Calculated properties

formula; space group; case; method; remark; result
the aqueous oxidation of the Si-Si bond of Si(SiH3)3-SiH3 (a cluster model of silicon) by H2O2 with NH3; -; 3 further explicit waters, etchant at 1 mol/L, its parts already together, multistep oxidation; ωB97M-V/C-PCM//B3LYP-D4; "this method missed its lab check; the change with temperature is unreliable"; decadic logarithm of the Eyring–Polanyi rate per bond in s⁻¹ at 80 °C with the pre-formed etchant complex at 1 mol dm⁻³ -0.7
GaMe3 adsorbed on α-cristobalite SiO2(101) with 4.9 OCH3 per nm²; -; coverage 0.61 per nm², intact; rev-vdW-DF2//r²SCAN+rVV10; "not checked against measurements; at best metastable, as a reacted form is lower in r2SCAN+rVV10"; E_ad (negative values indicate attraction to the surface) -0.53 eV
Ru(0001) with 1 ML of H in fcc sites; -; "C atom (in C12H33HfN4, which has no bond to the surface; bonded to 3 H and C; one of 4 alike) of reacted Hf(NEtMe)4 (turned into C12H33HfN4 (with H from the slab, with no bond to the surface)), surface coverage 0.63 nm⁻²"; r²SCAN ΔSCF on r²SCAN+rVV10 geometries; "not checked against measurements; other products may be lower"; initial-state part of the C 1s shift (relative to C bonded to 3 H and C in gaseous Hf(NEtMe)4, after adding the adsorbate-free surface's work function) 1.84 eV
hexagonal La₂O₃; -; strontium–hydrogen complex (Sr_La–Hᵢ), charge -1, spin 1/2, about Cs symmetry, nucleus: La with 7 O at 2.32 to 2.81 Å, 4.76 Å from the atom with the most spin; DFT-HSE06; "this charge is never the stable one; the isotropic part lacks core polarization"; "¹³⁹La isotropic hyperfine coupling constant 22.6 MHz; anisotropic ¹³⁹La hyperfine coupling constant b (A∥ = a + 2b) 3.48 MHz"
the reaction AlH(CH3)2* → Al(CH3)2* + H* on Al-terminated Al3Ta(110) precovered with 5.7 I per nm²; -; 1.4 nm² cell; RPBE//rev-vdW-DF2; any barrier to entering the layer is left out; E_TS − E(gas-phase reactant) 0.06 eV
TiO₂; #141; anatase structure, uniaxial tension along [100], all other stress components relaxed; DFT-r2SCAN; -; "true tensile stress at 1% strain 2.40 GPa; true tensile stress at 2.5% strain 5.89 GPa"
tetragonal SrTiO3; I4/mcm; Cu on Ti's site, net spin 1 μB at charge 0 and 2 μB at charge -1, in a metastable form at charge 0; HISS; "may be a broken-symmetry spin state; the carrier changes its orbital on the way; depends on the cell's size; may include a distortion of the host itself; from an extrapolated curve; such barriers missed their lab check, and real ones can be far lower"; "E_b,n (classical, CC diagram, q = 0 before capture) 0.95 eV; Marcus barrier for electron capture in charge state 0 1.20 eV; Marcus activation energy for hole capture by the defect in charge state -1 0.06 eV"
amorphous InGaO_x (In/Ga = 2/1); -; "O atom (bonded to 3 In; 3.47 Å from the defect) at an O vacancy (charge +2; the missing O was bonded to 4 In; nearest metals In at 2.1 Å, In at 2.2 Å, In at 2.4 Å, In at 2.7 Å and In at 3.2 Å)"; LAK on r²SCAN geometries; "such values missed their lab check; a learned potential made the glass"; oxygen-17 quadrupolar coupling C_Q 4.04 MHz